Relaxed structures from a DFT study of Sc on B's site at the coherent twin boundary on (111) in BP (F-43m); a rotation twin

They can include metastable forms, forms that only their symmetry keeps from distorting, and reference structures, such as a clean host or a free molecule. Many lattices were held, and may come from another functional. Learned potentials proposed many of the starting structures, and made any amorphous part.

A periodic cell with the fault and a point defect at one site (167 B, 168 P and 1 Sc atoms), relaxed in r2SCAN:
336
Lattice="9.6139 -5.5506 0 0 11.1011 0 0 0 36.678" pbc="T T T"
P 4.819 -2.772 1.92
P 8.021 -2.768 1.921
P 0.01 0.006 1.922
P 3.214 0.005 1.921
P 6.418 0.008 1.914
P 1.612 2.781 1.921
P 4.819 2.782 1.918
P 8.025 2.784 1.919
P 0.009 5.559 1.92
P 3.216 5.554 1.914
P 6.423 5.558 1.92
P 1.613 8.331 1.921
B 6.422 -3.694 2.576
B 1.612 -0.92 2.575
B 4.819 -0.92 2.569
B 8.017 -0.914 2.566
B 0.01 1.856 2.574
B 3.217 1.857 2.571
B 6.425 1.86 2.566
B 1.613 4.634 2.569
B 4.823 4.634 2.566
B 8.024 4.633 2.577
B 0.012 7.409 2.576
B 3.217 7.4 2.566
P 6.427 -3.692 4.539
P 1.615 -0.918 4.535
P 4.822 -0.921 4.526
P 8.015 -0.909 4.523
P 0.012 1.858 4.534
P 3.222 1.86 4.529
P 6.431 1.863 4.522
P 1.613 4.637 4.526
P 4.829 4.638 4.523
P 8.028 4.635 4.541
P 0.016 7.413 4.539
P 3.22 7.396 4.522
B 8.028 -4.618 5.199
B 6.422 -1.841 5.191
B 9.611 -1.831 5.161
B 1.619 0.935 5.188
B 4.835 0.938 5.162
B 8.026 0.939 5.187
B 3.229 3.719 5.162
B 6.425 3.71 5.188
B 1.617 6.483 5.191
B 4.826 6.482 5.187
B 3.219 9.239 5.161
B 0.015 9.261 5.2
P 9.603 -1.818 7.106
P 4.846 0.931 7.109
P 3.229 3.732 7.109
P 3.227 9.226 7.106
P 8.038 -4.622 7.166
P 6.425 -1.842 7.157
P 1.62 0.936 7.151
P 8.029 0.945 7.152
P 6.426 3.71 7.153
P 1.617 6.486 7.157
P 4.833 6.48 7.151
P 0.016 9.272 7.166
B 3.262 -0.026 7.698
B 1.608 2.839 7.699
B 4.827 -2.78 7.813
B 8.027 -2.767 7.809
B 0.024 0.014 7.841
B 6.436 0.013 7.809
B 4.812 2.778 7.785
B 8.026 2.791 7.82
B 0.006 5.57 7.813
B 3.229 5.568 7.809
B 6.431 5.555 7.819
B 1.617 8.336 7.809
P 3.533 -0.283 9.58
P 1.522 3.201 9.581
P 8.014 -2.77 9.801
P 6.469 0.015 9.803
P 0.098 0.057 9.84
P 9.586 0.065 9.812
P 4.803 2.774 9.769
P 8.023 2.806 9.812
P 6.441 5.544 9.811
P 3.248 5.596 9.803
P 1.608 8.326 9.802
P 4.85 8.269 9.812
B 4.869 0.889 10.432
B 3.204 3.773 10.432
B 8.052 -4.626 10.47
B 6.42 -1.847 10.464
B 9.543 -1.757 10.468
B 8.023 0.978 10.472
B 6.412 3.702 10.466
B 1.61 6.483 10.464
B 4.859 6.459 10.473
B 3.251 9.143 10.468
B 0.02 9.287 10.471
Sc 2.318 1.338 10.724
P 6.4 -1.863 12.43
P 9.593 -1.85 12.438
P 4.783 0.894 12.43
P 7.994 0.924 12.435
P 3.166 3.696 12.43
P 6.393 3.692 12.428
P 9.599 3.685 12.439
P 1.586 6.474 12.431
P 4.797 6.462 12.435
P 7.99 6.471 12.439
P 3.195 9.233 12.438
P 1.486 0.858 12.839
B 4.793 -0.948 13.093
B 7.991 -0.929 13.096
B 6.384 1.847 13.087
B 9.594 1.841 13.099
B 1.575 4.625 13.093
B 4.791 4.606 13.087
B 7.997 4.617 13.092
B 3.191 7.385 13.096
B 6.391 7.388 13.099
B 9.521 -3.674 13.187
B 3.176 1.834 13.159
B 1.579 10.082 13.187
P 9.551 -3.685 15.121
P 4.789 -0.938 15.061
P 7.989 -0.932 15.066
P 3.199 1.848 15.095
P 6.385 1.841 15.059
P 9.596 1.836 15.066
P 1.582 4.618 15.061
P 4.786 4.61 15.059
P 7.991 4.614 15.058
P 3.186 7.385 15.066
P 6.388 7.393 15.066
P 1.584 10.115 15.121
B 3.187 -0.019 15.725
B 6.388 -0.008 15.715
B 9.592 -0.011 15.718
B 1.576 2.771 15.725
B 4.795 2.769 15.737
B 7.992 2.764 15.712
B 3.187 5.537 15.715
B 6.389 5.54 15.712
B 9.589 5.537 15.727
B 4.786 8.313 15.717
B 7.966 -2.77 15.76
B 1.584 8.284 15.759
P 7.978 -2.776 17.704
P 3.189 -0.011 17.685
P 6.389 -0.008 17.68
P 9.596 -0.011 17.681
P 1.584 2.769 17.685
P 4.794 2.769 17.692
P 7.992 2.765 17.677
P 3.187 5.539 17.68
P 6.39 5.541 17.677
P 9.592 5.539 17.685
P 1.584 8.299 17.704
P 4.787 8.317 17.681
B 6.382 -1.854 18.347
B 9.593 -1.858 18.339
B 1.584 0.916 18.333
B 4.79 0.917 18.337
B 7.993 0.916 18.332
B 3.188 3.692 18.337
B 6.395 3.693 18.338
B 9.595 3.687 18.337
B 1.585 6.456 18.347
B 4.789 6.466 18.332
B 7.99 6.467 18.337
B 3.186 9.238 18.339
P 6.388 -1.855 20.302
P 9.598 -1.857 20.298
P 1.586 0.917 20.294
P 4.792 0.917 20.297
P 7.996 0.917 20.293
P 3.189 3.693 20.297
P 6.396 3.694 20.297
P 9.597 3.691 20.297
P 1.587 6.462 20.302
P 4.791 6.468 20.293
P 7.994 6.467 20.296
P 3.189 9.243 20.298
B 9.598 -3.708 20.947
B 7.995 -0.932 20.948
B 3.189 1.843 20.947
B 6.395 1.843 20.947
B 9.598 1.841 20.948
B 4.793 4.618 20.947
B 3.189 7.392 20.948
B 6.393 7.394 20.948
B 1.586 10.168 20.947
B 4.789 -0.931 20.953
B 1.587 4.615 20.953
B 7.997 4.618 20.951
P 9.601 -3.707 22.906
P 4.793 -0.931 22.91
P 7.999 -0.931 22.907
P 3.192 1.844 22.907
P 6.397 1.844 22.907
P 9.601 1.843 22.907
P 1.59 4.617 22.91
P 4.795 4.619 22.907
P 7.999 4.619 22.909
P 3.192 7.394 22.907
P 6.396 7.394 22.907
P 1.589 10.17 22.907
B 7.999 -2.781 23.558
B 3.192 -0.006 23.56
B 6.397 -0.006 23.56
B 9.602 -0.006 23.56
B 1.59 2.768 23.56
B 4.795 2.769 23.558
B 8 2.769 23.559
B 3.193 5.544 23.56
B 6.397 5.545 23.559
B 9.602 5.545 23.56
B 1.59 8.319 23.558
B 4.795 8.32 23.56
P 8.002 -2.78 25.517
P 3.195 -0.004 25.518
P 6.4 -0.004 25.517
P 9.605 -0.005 25.517
P 1.593 2.77 25.518
P 4.798 2.771 25.516
P 8.002 2.771 25.517
P 3.196 5.546 25.517
P 6.4 5.546 25.517
P 9.605 5.546 25.517
P 1.593 8.321 25.517
P 4.798 8.321 25.517
B 6.401 -1.854 26.17
B 9.605 -1.855 26.17
B 1.593 0.921 26.171
B 4.798 0.921 26.17
B 8.003 0.921 26.171
B 3.196 3.696 26.17
B 6.401 3.696 26.17
B 9.605 3.696 26.17
B 1.594 6.471 26.17
B 4.798 6.471 26.171
B 8.003 6.471 26.17
B 3.196 9.247 26.17
P 6.404 -1.852 28.152
P 9.609 -1.852 28.152
P 1.597 0.923 28.153
P 4.802 0.923 28.152
P 8.007 0.923 28.153
P 3.2 3.698 28.152
P 6.404 3.698 28.152
P 9.609 3.698 28.152
P 1.597 6.474 28.153
P 4.802 6.474 28.153
P 8.006 6.474 28.153
P 3.2 9.249 28.152
B 8.007 -2.777 28.809
B 3.2 -0.002 28.809
B 6.405 -0.002 28.809
B 9.61 -0.002 28.809
B 1.598 2.774 28.81
B 4.803 2.774 28.809
B 8.007 2.774 28.81
B 3.2 5.549 28.809
B 6.405 5.549 28.809
B 9.61 5.549 28.809
B 1.598 8.324 28.809
B 4.803 8.324 28.809
P 9.613 -5.55 30.766
P 4.806 -2.775 30.766
P 8.01 -2.775 30.766
P 3.204 0 30.766
P 6.408 0 30.766
P 9.613 0 30.766
P 1.601 2.775 30.766
P 4.806 2.775 30.765
P 8.01 2.775 30.766
P 3.203 5.55 30.766
P 6.408 5.55 30.766
P 1.601 8.326 30.766
B 6.409 -3.7 31.417
B 1.602 -0.925 31.417
B 4.807 -0.925 31.417
B 8.011 -0.925 31.417
B 0 1.851 31.417
B 3.204 1.85 31.417
B 6.409 1.851 31.417
B 1.602 4.626 31.417
B 4.806 4.626 31.417
B 8.011 4.626 31.417
B 0 7.401 31.417
B 3.204 7.401 31.417
P 6.412 -3.699 33.376
P 1.606 -0.923 33.376
P 4.81 -0.923 33.376
P 8.015 -0.923 33.376
P 0.003 1.852 33.376
P 3.207 1.852 33.375
P 6.412 1.852 33.376
P 1.605 4.627 33.376
P 4.81 4.627 33.376
P 8.015 4.628 33.376
P 0.003 7.403 33.376
P 3.208 7.403 33.376
B 8.016 -4.623 34.028
B 3.209 -1.848 34.028
B 6.413 -1.848 34.028
B 1.606 0.927 34.028
B 4.81 0.928 34.027
B 8.015 0.928 34.027
B 0.004 3.703 34.028
B 3.208 3.702 34.027
B 6.413 3.703 34.028
B 1.606 6.478 34.028
B 4.811 6.478 34.027
B 0.004 9.254 34.027
P 8.019 -4.621 35.987
P 3.212 -1.847 35.988
P 6.416 -1.847 35.987
P 1.609 0.928 35.988
P 4.813 0.929 35.986
P 8.018 0.93 35.986
P 0.007 3.705 35.988
P 3.212 3.703 35.986
P 6.417 3.705 35.987
P 1.609 6.479 35.987
P 4.815 6.479 35.986
P 0.008 9.255 35.986
B 4.815 -2.772 36.639
B 8.019 -2.771 36.639
B 0.008 0.004 36.64
B 3.212 0.004 36.64
B 6.416 0.005 36.635
B 1.609 2.779 36.639
B 4.815 2.78 36.638
B 8.021 2.781 36.638
B 0.007 5.556 36.639
B 3.213 5.553 36.635
B 6.419 5.556 36.638
B 1.61 8.33 36.639

A periodic cell with the fault and a point defect at one site (167 B, 168 P and 1 Sc atoms), relaxed in r2SCAN:
336
Lattice="9.6139 -5.5506 0 0 11.1011 0 0 0 36.678" pbc="T T T"
P 9.603 -5.545 1.923
P 4.792 -2.767 1.921
P 7.998 -2.768 1.92
P 3.193 0.006 1.924
P 6.394 0.008 1.921
P 9.602 0.004 1.916
P 1.592 2.782 1.923
P 4.796 2.783 1.923
P 7.999 2.779 1.922
P 3.195 5.559 1.922
P 6.4 5.559 1.916
P 1.59 8.331 1.923
B 6.393 -3.69 2.568
B 9.601 -3.693 2.572
B 1.592 -0.919 2.576
B 4.794 -0.918 2.579
B 7.995 -0.916 2.568
B 9.601 1.85 2.568
B 3.194 1.857 2.576
B 6.396 1.857 2.578
B 1.592 4.634 2.57
B 4.801 4.637 2.568
B 7.999 4.63 2.57
B 3.192 7.409 2.578
P 6.387 -3.687 4.524
P 9.596 -3.691 4.53
P 4.79 -0.916 4.542
P 7.989 -0.913 4.524
P 9.598 1.845 4.524
P 3.192 1.858 4.536
P 6.391 1.858 4.541
P 1.591 4.637 4.528
P 4.803 4.641 4.524
P 7.996 4.629 4.528
P 3.188 7.412 4.541
P 1.589 10.183 4.536
B 3.189 -1.84 5.201
B 6.393 -1.841 5.19
B 9.589 -1.832 5.164
B 1.584 0.935 5.19
B 4.79 0.933 5.201
B 7.992 0.931 5.189
B 3.207 3.719 5.162
B 6.396 3.709 5.193
B 9.599 3.688 5.162
B 1.588 6.482 5.193
B 4.792 6.489 5.189
B 7.983 6.488 5.164
P 9.589 -1.819 7.111
P 3.215 3.732 7.108
P 9.591 3.675 7.108
P 7.971 6.481 7.111
P 3.188 -1.83 7.167
P 6.392 -1.841 7.155
P 1.584 0.935 7.152
P 4.78 0.929 7.167
P 7.985 0.93 7.153
P 6.393 3.708 7.159
P 1.587 6.485 7.159
P 4.789 6.495 7.153
B 1.596 2.838 7.7
B 9.555 5.524 7.7
B 4.792 -2.76 7.821
B 8.006 -2.773 7.787
B 3.18 0.014 7.842
B 6.388 0.005 7.821
B 9.589 0.017 7.811
B 4.791 2.783 7.811
B 7.991 2.77 7.815
B 3.199 5.57 7.815
B 6.382 5.563 7.811
B 1.587 8.335 7.811
P 1.683 3.201 9.582
P 9.285 5.267 9.582
P 8.015 -2.778 9.771
P 4.796 -2.745 9.813
P 6.378 -0.007 9.813
P 9.571 0.044 9.805
P 3.109 0.055 9.841
P 7.969 2.718 9.814
P 4.804 2.779 9.803
P 3.233 5.615 9.814
P 6.35 5.565 9.805
P 1.597 8.325 9.803
B 0.001 3.772 10.434
B 7.95 6.439 10.434
B 3.185 -1.815 10.473
B 6.406 -1.849 10.468
B 4.766 0.924 10.473
B 7.96 0.908 10.474
B 9.568 3.593 10.47
B 6.399 3.703 10.467
B 3.275 3.793 10.47
B 1.595 6.483 10.467
B 4.796 6.528 10.474
Sc 0.889 1.336 10.724
P 6.425 -1.86 12.43
P 4.828 0.92 12.441
P 8.022 0.91 12.437
P 0.04 3.695 12.432
P 3.226 3.7 12.44
P 6.419 3.687 12.433
P 8.036 6.444 12.432
P 1.619 6.474 12.433
P 4.825 6.474 12.437
P 0.01 9.232 12.441
P 3.22 9.235 12.441
P 1.719 0.858 12.84
B 6.434 -3.705 13.089
B 4.822 -0.934 13.094
B 8.028 -0.945 13.089
B 6.428 1.837 13.101
B 1.63 4.624 13.095
B 4.828 4.621 13.098
B 8.026 4.602 13.095
B 0.014 7.384 13.098
B 3.225 7.391 13.101
B 0.029 1.833 13.161
B 3.298 1.876 13.189
B 1.626 10.082 13.189
P 6.434 -3.711 15.061
P 4.828 -0.937 15.06
P 8.033 -0.942 15.061
P 0.006 1.847 15.098
P 6.432 1.841 15.068
P 3.269 1.865 15.123
P 1.624 4.617 15.063
P 4.831 4.617 15.068
P 8.03 4.611 15.063
P 0.019 7.384 15.068
P 3.224 7.386 15.068
P 1.622 10.114 15.123
B 4.828 -2.788 15.714
B 8.024 -2.782 15.739
B 3.23 -0.015 15.729
B 6.431 -0.012 15.714
B 1.629 2.77 15.727
B 8.034 2.762 15.719
B 0.019 5.536 15.717
B 3.228 5.538 15.719
B 6.431 5.542 15.717
B 0.018 11.081 15.727
B 4.854 2.78 15.761
B 1.622 8.283 15.761
P 4.827 -2.787 17.679
P 8.025 -2.783 17.693
P 3.227 -0.013 17.688
P 6.43 -0.011 17.679
P 1.622 2.767 17.687
P 4.841 2.773 17.706
P 8.032 2.765 17.683
P 0.019 5.538 17.682
P 3.224 5.538 17.683
P 6.43 5.541 17.682
P 1.621 8.298 17.705
P 0.017 11.089 17.687
B 8.029 -4.635 18.339
B 6.425 -1.859 18.34
B 1.622 0.914 18.335
B 4.83 0.916 18.339
B 8.031 0.914 18.334
B 0.017 3.69 18.339
B 3.227 3.691 18.341
B 6.437 3.695 18.349
B 1.621 6.455 18.349
B 4.826 6.465 18.334
B 0.019 9.237 18.341
B 3.225 9.236 18.339
P 8.028 -4.634 20.299
P 3.223 -1.86 20.298
P 6.424 -1.858 20.299
P 1.619 0.916 20.296
P 4.826 0.916 20.298
P 8.028 0.916 20.295
P 0.017 3.692 20.299
P 3.222 3.692 20.3
P 6.432 3.695 20.304
P 1.619 6.46 20.304
P 4.824 6.467 20.295
P 0.016 9.241 20.3
B 6.425 -3.708 20.949
B 1.619 -0.934 20.949
B 8.027 -0.933 20.949
B 0.016 1.842 20.949
B 3.222 1.841 20.948
B 6.427 1.842 20.95
B 3.221 7.39 20.95
B 4.823 -0.934 20.952
B 1.618 4.614 20.955
B 4.825 4.618 20.95
B 8.03 4.618 20.955
B 0.016 7.391 20.95
P 6.422 -3.707 22.909
P 1.616 -0.932 22.909
P 4.82 -0.932 22.91
P 8.025 -0.932 22.909
P 0.014 1.843 22.909
P 3.218 1.843 22.908
P 6.423 1.844 22.909
P 1.616 4.617 22.912
P 4.821 4.619 22.909
P 8.027 4.62 22.912
P 0.013 7.394 22.909
P 3.218 7.393 22.909
B 4.82 -2.782 23.561
B 8.024 -2.782 23.56
B 0.014 -0.006 23.562
B 3.217 -0.006 23.561
B 6.422 -0.006 23.561
B 1.615 2.768 23.562
B 4.82 2.769 23.56
B 8.025 2.769 23.562
B 0.013 5.544 23.561
B 3.217 5.544 23.562
B 6.422 5.545 23.561
B 1.615 8.319 23.56
P 4.817 -2.78 25.519
P 8.021 -2.78 25.518
P 0.011 -0.004 25.519
P 3.214 -0.004 25.519
P 6.419 -0.004 25.519
P 1.612 2.77 25.519
P 4.817 2.771 25.518
P 8.021 2.771 25.519
P 0.01 5.546 25.519
P 3.215 5.546 25.519
P 6.419 5.546 25.519
P 1.612 8.321 25.518
B 8.021 -4.629 26.172
B 3.214 -1.854 26.172
B 6.418 -1.854 26.172
B 1.612 0.921 26.173
B 4.816 0.921 26.172
B 8.021 0.921 26.172
B 0.009 3.696 26.172
B 3.214 3.696 26.172
B 6.418 3.696 26.172
B 1.611 6.472 26.172
B 4.816 6.472 26.172
B 0.009 9.247 26.172
P 8.017 -4.627 28.154
P 3.21 -1.852 28.154
P 6.414 -1.852 28.154
P 1.608 0.923 28.155
P 4.812 0.923 28.154
P 8.017 0.923 28.154
P 0.005 3.698 28.154
P 3.21 3.698 28.154
P 6.414 3.698 28.154
P 1.607 6.474 28.154
P 4.812 6.474 28.154
P 0.005 9.249 28.154
B 4.812 -2.777 28.811
B 8.016 -2.777 28.811
B 0.005 -0.002 28.811
B 3.209 -0.002 28.811
B 6.414 -0.002 28.811
B 1.607 2.774 28.811
B 4.812 2.774 28.811
B 8.016 2.774 28.811
B 0.005 5.549 28.811
B 3.209 5.549 28.811
B 6.414 5.549 28.811
B 1.607 8.324 28.811
P 4.808 -2.775 30.767
P 8.013 -2.775 30.767
P 0.001 0 30.767
P 3.205 0 30.768
P 6.41 0 30.767
P 1.603 2.776 30.767
P 4.808 2.775 30.767
P 8.012 2.775 30.767
P 0.001 5.551 30.768
P 3.206 5.551 30.767
P 6.41 5.551 30.768
P 1.603 8.326 30.767
B 6.41 -3.7 31.419
B 1.602 -0.924 31.419
B 4.807 -0.924 31.419
B 8.012 -0.925 31.419
B 0.001 1.851 31.418
B 3.205 1.851 31.419
B 6.409 1.851 31.419
B 1.603 4.626 31.419
B 4.807 4.626 31.419
B 8.012 4.626 31.419
B 0 7.401 31.419
B 3.205 7.402 31.419
P 6.406 -3.698 33.378
P 9.611 -3.698 33.377
P 1.599 -0.923 33.378
P 4.803 -0.922 33.378
P 8.008 -0.923 33.378
P 3.201 1.853 33.378
P 6.406 1.853 33.378
P 9.61 1.852 33.378
P 1.599 4.628 33.378
P 4.804 4.628 33.378
P 8.008 4.628 33.378
P 3.201 7.403 33.378
B 8.008 -4.622 34.029
B 3.2 -1.847 34.029
B 6.405 -1.847 34.03
B 9.61 -1.848 34.029
B 1.598 0.928 34.03
B 4.802 0.928 34.029
B 8.007 0.928 34.029
B 3.201 3.703 34.03
B 6.405 3.703 34.029
B 9.61 3.703 34.03
B 1.598 6.478 34.029
B 4.803 6.479 34.029
P 8.005 -4.621 35.987
P 3.196 -1.845 35.988
P 6.401 -1.845 35.989
P 9.607 -1.847 35.987
P 1.595 0.929 35.99
P 4.799 0.93 35.988
P 8.003 0.929 35.988
P 3.198 3.705 35.99
P 6.402 3.705 35.988
P 9.606 3.704 35.99
P 1.595 6.48 35.988
P 4.8 6.481 35.988
B 9.606 -5.546 36.641
B 4.797 -2.769 36.64
B 8.003 -2.77 36.639
B 3.197 0.005 36.642
B 6.399 0.006 36.64
B 9.606 0.003 36.637
B 1.595 2.78 36.641
B 4.799 2.78 36.641
B 8.003 2.779 36.64
B 3.197 5.557 36.64
B 6.403 5.557 36.637
B 1.594 8.33 36.641

A periodic cell with the fault and a point defect at one site (167 B, 168 P and 1 Sc atoms), relaxed in r2SCAN:
336
Lattice="9.6139 -5.5506 0 0 11.1011 0 0 0 36.678" pbc="T T T"
P 4.806 -2.772 1.934
P 8.012 -2.773 1.938
P 0 0.002 1.939
P 3.204 0.002 1.939
P 6.409 0.003 1.934
P 1.602 2.778 1.939
P 4.806 2.778 1.938
P 8.012 2.778 1.934
P 0 5.553 1.934
P 3.204 5.552 1.934
P 6.409 5.554 1.934
P 1.602 8.329 1.937
B 6.408 -3.697 2.587
B 1.602 -0.92 2.596
B 4.808 -0.923 2.59
B 8.01 -0.921 2.587
B 0.002 1.852 2.595
B 3.202 1.852 2.596
B 6.41 1.854 2.587
B 1.602 4.629 2.589
B 4.808 4.629 2.587
B 8.01 4.628 2.59
B 0 7.402 2.587
B 3.204 7.402 2.586
P 6.405 -3.696 4.546
P 8.007 -0.921 4.546
P 6.412 1.854 4.546
P 4.81 4.629 4.546
P -0.001 7.398 4.546
P 3.204 7.398 4.546
P 9.608 -3.696 4.562
P 4.809 -0.925 4.551
P 3.209 1.855 4.562
P 1.602 4.63 4.551
P 8.008 4.626 4.551
P 1.602 10.172 4.562
B 6.409 -1.849 5.208
B 9.608 -1.841 5.201
B 1.602 0.927 5.219
B 4.816 0.928 5.202
B 8.011 0.927 5.201
B 3.21 3.71 5.202
B 6.408 3.702 5.208
B 9.609 3.693 5.202
B 1.602 6.478 5.208
B 4.806 6.477 5.201
B 8.001 6.479 5.201
B 3.208 9.244 5.201
P 6.41 -1.85 7.172
P 9.599 -1.828 7.156
P 1.601 0.926 7.197
P 4.83 0.927 7.157
P 8.01 0.926 7.161
P 3.216 3.722 7.157
P 6.406 3.7 7.172
P 9.601 3.68 7.157
P 1.602 6.479 7.172
P 4.806 6.477 7.161
P 7.986 6.478 7.156
P 3.215 9.23 7.157
B 8.013 -2.775 7.825
B 3.278 -0.042 7.823
B 6.426 0 7.831
B 9.605 0.017 7.831
B 4.803 2.775 7.825
B 8.001 2.761 7.831
B 1.601 2.862 7.823
B 9.538 5.509 7.823
B 3.212 5.567 7.831
B 6.391 5.55 7.831
B 1.601 8.33 7.825
B 4.816 8.312 7.831
P 3.611 -0.235 9.742
P 1.601 3.246 9.741
P 9.204 5.315 9.741
P 8.008 -2.774 9.811
P 6.477 -0.005 9.822
P 9.582 0.062 9.822
Sc 1.6 0.925 9.769
P 7.971 2.718 9.822
P 4.807 2.777 9.811
P 6.339 5.546 9.822
P 3.233 5.613 9.822
P 1.6 8.323 9.811
P 4.844 8.268 9.822
B 6.413 -1.854 10.476
B 9.547 -1.751 10.49
B 4.924 0.933 10.49
B 8.01 0.925 10.488
B 9.558 3.594 10.49
B 6.402 3.697 10.476
B 3.268 3.8 10.49
B 1.6 6.482 10.476
B 4.805 6.476 10.488
B 7.891 6.483 10.49
B 3.256 9.144 10.49
P 6.412 -1.854 12.439
P 9.606 -1.841 12.441
P 1.599 0.925 12.394
P 4.816 0.925 12.442
P 8.01 0.925 12.445
P 3.208 3.709 12.441
P 6.402 3.697 12.439
P 9.607 3.691 12.441
P 1.601 6.481 12.439
P 4.805 6.475 12.445
P 7.998 6.476 12.441
P 3.208 9.241 12.441
B 1.6 -0.921 13.074
B 4.809 -0.928 13.088
B 8.008 -0.923 13.1
B 0.001 1.848 13.074
B 3.199 1.848 13.074
B 6.41 1.849 13.1
B 9.61 1.847 13.099
B 1.6 4.63 13.087
B 4.806 4.627 13.099
B 8.005 4.622 13.088
B 3.204 7.398 13.099
B 6.404 7.4 13.1
P 9.607 -3.699 15.039
P 3.207 1.852 15.039
P 1.6 10.17 15.039
P 4.805 -0.926 15.051
P 8.008 -0.926 15.059
P 9.613 1.848 15.059
P 6.408 1.851 15.059
P 1.601 4.625 15.051
P 4.807 4.625 15.059
P 8.009 4.624 15.051
P 3.202 7.398 15.058
P 6.406 7.401 15.059
B 8.01 -2.776 15.71
B -0.001 0 15.696
B 3.201 0 15.696
B 6.406 -0.001 15.708
B 9.612 -0.002 15.708
B 1.6 2.773 15.696
B 4.805 2.774 15.709
B 8.01 2.775 15.709
B 3.202 5.549 15.709
B 6.408 5.55 15.708
B 1.6 8.325 15.709
B 4.804 8.326 15.708
P 8.009 -2.776 17.669
P 3.202 0 17.661
P 6.406 -0.001 17.669
P 9.612 -0.002 17.669
P 1.6 2.773 17.661
P 4.805 2.774 17.669
P 8.01 2.775 17.669
P 3.202 5.549 17.669
P 6.408 5.549 17.669
P 9.613 5.55 17.661
P 1.6 8.324 17.669
P 4.804 8.326 17.669
B 6.407 -1.851 18.323
B 9.613 -1.852 18.32
B 1.6 0.924 18.317
B 4.803 0.924 18.32
B 8.009 0.924 18.321
B 3.202 3.698 18.32
B 6.407 3.699 18.323
B 9.612 3.701 18.32
B 1.6 6.474 18.323
B 4.805 6.475 18.321
B 8.011 6.474 18.32
B 3.202 9.251 18.32
P 6.407 -1.851 20.284
P 9.613 -1.852 20.282
P 1.6 0.924 20.28
P 4.804 0.924 20.282
P 8.01 0.924 20.283
P 3.202 3.699 20.282
P 6.407 3.7 20.284
P 9.612 3.701 20.282
P 1.6 6.475 20.284
P 4.805 6.475 20.283
P 8.01 6.474 20.282
P 3.202 9.251 20.282
B 9.612 -3.702 20.936
B 4.805 -0.926 20.937
B 8.01 -0.926 20.936
B 3.202 1.849 20.936
B 6.407 1.849 20.936
B 9.612 1.85 20.936
B 1.6 4.624 20.937
B 4.804 4.624 20.936
B 8.01 4.625 20.937
B 3.203 7.4 20.936
B 6.408 7.4 20.936
B 1.6 10.176 20.936
P 9.612 -3.701 22.897
P 1.6 -0.925 22.897
P 4.805 -0.925 22.898
P 8.01 -0.925 22.897
P 3.202 1.85 22.897
P 6.407 1.85 22.898
P 9.612 1.85 22.898
P 1.6 4.625 22.898
P 4.805 4.625 22.897
P 8.01 4.625 22.898
P 3.203 7.401 22.898
P 6.408 7.4 22.897
B 8.01 -2.776 23.551
B 3.202 0 23.552
B 6.408 0 23.551
B 9.612 0 23.551
B 1.6 2.775 23.551
B 4.805 2.775 23.551
B 8.01 2.775 23.551
B 3.203 5.55 23.551
B 6.407 5.55 23.551
B 9.612 5.55 23.551
B 1.6 8.326 23.551
B 4.805 8.326 23.551
P 9.612 -5.55 25.511
P 4.805 -2.775 25.511
P 8.01 -2.775 25.511
P 3.203 0.001 25.512
P 6.408 0.001 25.511
P 9.612 0.001 25.512
P 1.601 2.776 25.511
P 4.805 2.776 25.511
P 8.01 2.776 25.512
P 3.203 5.551 25.512
P 6.407 5.551 25.512
P 1.601 8.327 25.511
B 8.01 -4.625 26.167
B 3.203 -1.85 26.167
B 6.408 -1.85 26.167
B 9.612 -1.849 26.167
B 1.601 0.926 26.167
B 4.805 0.926 26.167
B 8.01 0.926 26.167
B 3.203 3.701 26.166
B 6.407 3.701 26.167
B 9.612 3.701 26.167
B 1.601 6.477 26.167
B 4.805 6.476 26.167
P 8.011 -4.624 28.151
P 3.204 -1.849 28.151
P 6.408 -1.849 28.151
P 9.613 -1.849 28.151
P 1.601 0.927 28.151
P 4.806 0.927 28.151
P 8.011 0.927 28.151
P 3.204 3.702 28.151
P 6.408 3.702 28.151
P 9.613 3.702 28.151
P 1.601 6.477 28.151
P 4.806 6.477 28.151
B 4.806 -2.774 28.81
B 8.011 -2.774 28.81
B -0.001 0.002 28.81
B 3.204 0.002 28.81
B 6.408 0.002 28.81
B 1.602 2.777 28.81
B 4.806 2.777 28.81
B 8.011 2.777 28.81
B -0.001 5.552 28.81
B 3.204 5.552 28.81
B 6.408 5.552 28.81
B 1.601 8.328 28.81
P 4.807 -2.773 30.769
P 8.011 -2.773 30.769
P 0 0.002 30.769
P 3.204 0.002 30.769
P 6.409 0.002 30.769
P 1.602 2.778 30.769
P 4.807 2.778 30.769
P 8.011 2.778 30.769
P 0 5.553 30.769
P 3.204 5.553 30.769
P 6.409 5.553 30.769
P 1.602 8.328 30.769
B 6.409 -3.698 31.422
B 1.602 -0.923 31.422
B 4.807 -0.923 31.422
B 8.011 -0.923 31.422
B 0 1.853 31.422
B 3.204 1.853 31.422
B 6.409 1.853 31.422
B 1.602 4.628 31.422
B 4.807 4.628 31.422
B 8.011 4.628 31.422
B 0 7.403 31.422
B 3.205 7.403 31.422
P 6.41 -3.698 33.384
P 1.602 -0.922 33.383
P 4.807 -0.922 33.384
P 8.012 -0.922 33.384
P 0 1.853 33.383
P 3.205 1.853 33.383
P 6.409 1.853 33.384
P 1.602 4.628 33.384
P 4.807 4.628 33.384
P 8.012 4.628 33.384
P 0 7.404 33.384
P 3.205 7.404 33.383
B 8.012 -4.623 34.037
B 3.205 -1.847 34.037
B 6.41 -1.848 34.038
B 1.603 0.928 34.038
B 4.807 0.928 34.037
B 8.012 0.928 34.037
B 0 3.703 34.037
B 3.205 3.703 34.037
B 6.409 3.703 34.038
B 1.603 6.479 34.037
B 4.807 6.479 34.037
B 0 9.254 34.037
P 8.012 -4.623 35.999
P 3.205 -1.847 35.999
P 6.41 -1.848 35.999
P 1.603 0.928 35.999
P 4.806 0.928 35.999
P 8.012 0.928 35.998
P 0 3.703 35.999
P 3.204 3.703 35.999
P 6.409 3.703 35.999
P 1.602 6.479 35.999
P 4.807 6.478 35.998
P 0 9.254 35.999
B 4.807 -2.772 36.651
B 8.013 -2.773 36.654
B 0.001 0.003 36.654
B 3.204 0.003 36.655
B 6.409 0.003 36.651
B 1.602 2.778 36.654
B 4.806 2.777 36.653
B 8.012 2.779 36.651
B 0 5.553 36.651
B 3.205 5.553 36.651
B 6.41 5.554 36.651
B 1.603 8.331 36.653
